Computed values

At the r2SCAN meta-GGA level, Nb₃Mn₂Fe (space group P4/mmm) shows a net spin moment of 0.18 μ_B/atom.

According to r2SCAN meta-GGA, YNiB4 (space group I4/mmm) has an average Bader charge of Y of 1.86 e, an average Bader charge of Ni of -0.12 e and an average Bader charge of B of -0.44 e.

According to r2SCAN shifted to the HSE06 gap, Ca₂MgWO₆ (space group C2/m) has a long-wavelength index of refraction of 2.05, an electronic part of the relative permittivity (εel) of 4.19, a refractive index at 589 nm of 2.10, a double refraction at long wavelengths of 0.018, a birefringence at a wavelength of 589 nm of 0.020 and an Abbe number (νd) of 26.

According to r2SCAN meta-GGA, MnSiB (space group P2₁/m) has a product of resistivity and electron mean free path along the least favourable axis of 150 ×10⁻¹⁶ Ω m².